Computed values

interstitial H atom at the Ti(0001)/CoSi2(111) coincidence interface with Si termination on the CoSi2 side, interfacial solute density of one atom per 0.86 nm², 7:12 surface cells in coincidence at 10.9°, titanium layer strained by -2.2% and -2.2% by DFT (PBEsol) (remark: the same calculation in r2SCAN missed its lab check; an idealized interface, with no sites tried inside the Ti; the partner has distorted; the fracture surfaces are metastable; the interface was relaxed in a higher electronic state; the conductor would break within itself first) → free-surface minus interface segregation energy per solute atom (Rice-Wang, negative = embrittling), with the solute on the Ti fracture surface -0.24 eV
isolated Ag adatom on Cu(111) by transition-state theory on r2SCAN+rVV10 (remark: this method missed its lab check on barriers; only a scale, as the barrier is under 3 kT) → jump rate per path along the easiest diffusion direction at 25 °C 2.3e+11 s⁻¹, jump rate per path along the easiest diffusion direction at 100 °C 3.2e+11 s⁻¹, jump rate per path along the easiest diffusion direction at 250 °C 4.7e+11 s⁻¹, jump rate per path along the easiest diffusion direction at 400 °C 5.9e+11 s⁻¹
gas-phase protonolysis TS for TaBr5 + HI → TaBr4I + HBr, reaction path with spin multiplicity 1 by ωB97X-D3(BJ) → modulus of the imaginary frequency ω‡ 512 cm⁻¹, sum of Hirshfeld charges on the atoms of the first reactant -0.04 e
an adlayer of cod on Rh(111), 1.01 nm² cell, cod: 1,5-cyclooctadiene by optB88-vdW//rev-vdW-DF2 (remark: not checked against measurements) → average E_ads at 1.0 adsorbates/nm², negative for exothermic adsorption -1.95 eV, average E_ads at 2.0 adsorbates/nm², negative for exothermic adsorption -1.73 eV, average E_ads at 3.0 adsorbates/nm², negative for exothermic adsorption -1.68 eV
isolated slab with 5 metal-atom layers built from bulk ferroelectric Pca21 ZrO2 in the (111) orientation, P ∥ c, 4 H2O(ads) per face and 1 H⁺ transferred (+ face → − face) per 46 Å² cell by one-shot HSE06 on r2SCAN+rVV10 orbitals and geometries (remark: not checked against measurements; some molecules are loosely bound and turn easily; sensitive to the arrangement of H; the k-mesh can miss a band edge) → E_ea relative to the bulk conduction-band edge (positively polarised face) 1.39 eV, E_vac − E_CBM(bulk) at the negative polar face 0.56 eV
surface dissociation step CH2C(C)C(C)CH2(ad) → 2 CH2CC(ad) on ruthenium(10-15) by harmonic transition-state theory on optB88-vdW//rev-vdW-DF2 (remark: the same calculation in rev-vdW-DF2 missed its lab check on barriers) → lg(k_fwd/s⁻¹) at 200 °C 4.5, lg(k_fwd/s⁻¹) at 300 °C 6.1, lg(k_fwd/s⁻¹) at 400 °C 7.2, log10 of the reverse rate constant in s⁻¹ at 300 °C, per site at unit coverages 0.6
2×2-reconstructed GaN(0001) surface with N adatoms and H coverage, reaction H* + H* → H2(g) (recombinative desorption) at an adatom and the nearest rest atom (N-H and Ga-H), in-plane supercell area 1.05 nm² by ωB97M-V//r2SCAN+rVV10 (remark: r2SCAN+rVV10 missed its lab check on barriers) → reaction barrier 3.44 eV, activation energy of the reverse reaction starting from the adsorbed products 0.43 eV
ordered Ge0.25Si0.75 in P-4m2, No. 115, Al_i center, alloy with an ordered atomic arrangement by DD-RSH-CAM + a hydrogenic model with r2SCAN's band mass (remark: a lower state may be missing; this method missed its lab check) → (0/+1) charge transition level above the VBM 0.87 eV, (0/+1) charge transition level below the CBM 0.03 eV